First-principles data

ordered ZnGeAs0.5P1.5 (C2), erbium-on-zinc substitution (Er_Zn); r2SCAN with HSE06 band edges; emission FWHM at 300 K for hole capture in charge state 0: 0.19 eV
chalcopyrite BeSiN2, vanadium-on-beryllium substitution; r2SCAN with HSE06 band edges; number of unpaired spins in charge state +3: 0.00; number of unpaired spins in charge state +2: 1; number of unpaired spins in charge state +1: 2; number of unpaired spins in charge state 0: 3
HfZrO4 (Pc), Mg on Hf's site next to Sc on Hf's site, an ordered alloy; r2SCAN (remark: the host may rearrange around Mg_Hf–Sc_Hf(+1); the host may rearrange around Mg_Hf(+1); a lower state of Mg_Hf(+1) may be missing); E_b (energy cost of separating the pair) for Mg_Hf^+ + Sc_Hf^0 → (Mg_Hf-Sc_Hf)^+: 0.98 eV
ScAgBaSe3 (P21/m), self-trapped hole; r2SCAN+rVV10 (remark: no self-trapped carrier was found); polaron stabilization energy: 0.00 eV
Pt2Pd4La (I4/mmm), (1 0 0) face, terminated by 2 Pd over LaPt2; r2SCAN; work function Φ: 4.34 eV
O3-RhNaO2 (R-3m), Ho dopant on a Na site; r2SCAN with HSE06 band edges (remark: further charges may be stable; 4f levels left out); double donor level (2+/+) above E_v: 2.00 eV; double donor level (2+/+) below E_c: 1.22 eV
SnCuTi (P63mc), (0001) face, terminated by Ti over Cu and, on the other side, terminated by Sn over Cu; r2SCAN; average surface energy of the two slab faces: 1.41 J m⁻²; average tensile surface stress (τ_11 + τ_22)/2: 0.6 N/m
Ca4As3 (Pbam), oxygen-on-arsenic substitution (O_As), site 4g at 0.14 0.86 0; HSE06 (remark: further charges may be stable); donor level (+/0) above E_v: 1.08 eV; donor level (+/0) below E_c: 0.05 eV